- orthorhombic Ca2 Ga1 In8 (space group Cmmm, #65), Ge incorporated on the In sublattice (site 3 of 3), site fraction 1/24: r2SCAN meta-GGA density of states within about 0.4 eV of the Fermi energy 0.421 states/eV per atom
- tetragonal Cu6 Nb1 Te8 W1 (space group P-4m2, #115), neutral Nb antisite on the Te site (next to 3 Cu and 1 Nb), 32-atom simulation cell: SG4 density of states within about 0.4 eV of the Fermi energy 0.447 states/eV per atom
- cubic Co1 Hf1 Mo1 Ti1 (space group F-43m, #216), neutral Ti vacancy, 32-atom simulation cell: r2SCAN meta-GGA (remark: doubtful: the cells may be in different spin or electronic states, so their differences needn't come from the stated change) density of states within about 0.4 eV of the Fermi energy 0.834 states/eV per atom, total spin magnetic moment of the cell 2.393 μB
- monoclinic C1 Mo4 N7 Zr4 (space group Pm, #6): WC density of states within about 0.4 eV of the Fermi energy 0.417 states/eV per atom
- orthorhombic Au5 Pd2 W1 (space group Fmmm, #69): GGA-PBEsol density of states within about 0.4 eV of the Fermi energy 0.674 states/eV per atom
- orthorhombic Hf1 Pd1 Sb1 (space group Pnma, #62), Bi incorporated on the Sb sublattice, site fraction 1/8: DFT-LDA density of states within about 0.4 eV of the Fermi energy 0.433 states/eV per atom
- monoclinic Ag2 Cu2 Ir2 Ni1 (space group Cm, #8): BLYP density of states within about 0.4 eV of the Fermi energy 1.128 states/eV per atom
- monoclinic Sr5 Zn6 (space group C2/m, #12), Ga incorporated on the Zn sublattice (site 3 of 3), site fraction 1/18: vdW-DF-cx density of states within about 0.4 eV of the Fermi energy 0.805 states/eV per atom
- trigonal Fe2 O9 Sr3 Zr1 (space group P-3m1, #164): HSE06 hybrid DFT density of states within about 0.4 eV of the Fermi energy 0.049 states/eV per atom, spin polarization P close to the Fermi level 97.95 %, largest single-site spin moment (m_max) 3.625 μB
- monoclinic Ag1 Al3 Ti2 (space group C2/m, #12): GGA-PBEsol density of states within about 0.4 eV of the Fermi energy 0.524 states/eV per atom
- Cr3Si-type Mo3Sn, Ta incorporated on the Sn sublattice, site fraction 1/8: vdW-DF3-opt1 density of states within about 0.4 eV of the Fermi energy 0.629 states/eV per atom
- hexagonal Po1 Ti1 (space group P63/mmc, #194), Sb incorporated on the Po sublattice, site fraction 1/18: r2SCAN meta-GGA (remark: doubtful: the cells may differ in a second way, such as a distortion that only some of them made, so their differences needn't come from the stated change) density of states within about 0.4 eV of the Fermi energy 1.021 states/eV per atom
- rhombohedral Ca4 Mg3 (space group R-3, #148), neutral Ca antisite on the Mg site, 28-atom simulation cell: DFT-LDA density of states within about 0.4 eV of the Fermi energy 0.910 states/eV per atom
- rhombohedral ordered Ge0.5Si5.5C (space group R3m, #160), N incorporated on the C sublattice (site 1 of 2), site fraction 1/6: r2SCAN meta-GGA density of states within about 0.4 eV of the Fermi energy 0.108 states/eV per atom
- hexagonal Co3 Ta1 (space group P63/mmc, #194), Cu incorporated on the Co sublattice, site fraction 1/18: r2SCAN meta-GGA (remark: doubtful: the average over energy may be far from the value at the Fermi level itself, and can even change the other way) density of states within about 0.4 eV of the Fermi energy 0.852 states/eV per atom
- CaLaAuZn (space group F-43m), Ni substituting for Au, 1 in 8: HSE06 hybrid DFT density of states within about 0.4 eV of the Fermi energy 0.582 states/eV per atom
- cubic Ni1 Pt7 (space group Fm-3m, #225): HSE06 hybrid DFT (remark: doubtful: the cells may be in different spin or electronic states, so their differences needn't come from the stated change) density of states within about 0.4 eV of the Fermi energy 0.791 states/eV per atom, spin polarization P close to the Fermi level -53.51 %, largest single-site spin moment (m_max) 1.323 μB
- rhombohedral Ag1 Se3 Sn2 Te1 (space group R-3m, #166), neutral Te antisite on the Sn site (next to 6 Se), 28-atom simulation cell: OFR2 density of states within about 0.4 eV of the Fermi energy 0.406 states/eV per atom
- B19 TiAu (space group Pmma, #51), Hf incorporated on the Ti sublattice, site fraction 1/16: optPBE-vdW density of states within about 0.4 eV of the Fermi energy 0.979 states/eV per atom, spin polarization P close to the Fermi level 14.79 %, total spin magnetic moment of the cell 14.14 μB, largest single-site spin moment (m_max) 0.752 μB
- rhombohedral Mg1 Sr5 (space group R32, #155), Hf incorporated on the Sr sublattice (next to 3 Mg and 9 Sr), site fraction 1/20: r2SCAN meta-GGA density of states within about 0.4 eV of the Fermi energy 1.258 states/eV per atom
- tetragonal Al5 Cu1 Rh4 (space group P4/mmm, #123): GGA-PBEsol density of states within about 0.4 eV of the Fermi energy 0.264 states/eV per atom
- tetragonal Co2 Ga2 Sr1 (space group I4/mmm, #139), neutral Co vacancy, 25-atom simulation cell: r2SCAN meta-GGA density of states within about 0.4 eV of the Fermi energy 0.682 states/eV per atom
- tetragonal Al1 Pt3 (space group I4/mcm, #140): r²SCAN+rVV10 density of states within about 0.4 eV of the Fermi energy 0.479 states/eV per atom
- tetragonal Bi1 In1 Mg14 (space group P4/mmm, #123), neutral In antisite on the Mg site (site 3 of 5), 32-atom simulation cell: SOGGA density of states within about 0.4 eV of the Fermi energy 0.416 states/eV per atom
- hexagonal Hf1 Mg1 Pd2 (space group P63/mmc, #194), neutral Pd antisite on the Mg site, 32-atom simulation cell: HSE06 hybrid DFT density of states within about 0.4 eV of the Fermi energy 0.444 states/eV per atom
- tetragonal Ba2 Cu1 F2 O2 (space group I4/mmm, #139): HSE12 density of states within about 0.4 eV of the Fermi energy 0.085 states/eV per atom
- tetragonal Al1 Cu1 Pt2 (space group P4/mmm, #123), Na incorporated on the Al sublattice, site fraction 1/8: HSE06 hybrid DFT density of states within about 0.4 eV of the Fermi energy 0.185 states/eV per atom
- triclinic Al12 Co1 Ni1 (space group P-1, #2): BLYP density of states within about 0.4 eV of the Fermi energy 0.394 states/eV per atom
- monoclinic Al4 B4 N7 P1 (space group Pm, #6): revTPSS density of states within about 0.4 eV of the Fermi energy 0.102 states/eV per atom
- tetragonal Co1 In5 (space group I4/mcm, #140), Cu incorporated on the Co sublattice, site fraction 1/4: HSE06 hybrid DFT density of states within about 0.4 eV of the Fermi energy 0.334 states/eV per atom
- tetragonal Ag1 Sb5 Sn4 (space group I4/mmm, #139), neutral Ag antisite on the Sn site (site 1 of 2), 50-atom simulation cell: HSE06 hybrid DFT density of states within about 0.4 eV of the Fermi energy 0.420 states/eV per atom
- trigonal C7 Ge1 Si7 Sn1 (space group P3m1, #156): DFT-LDA density of states within about 0.4 eV of the Fermi energy 0.130 states/eV per atom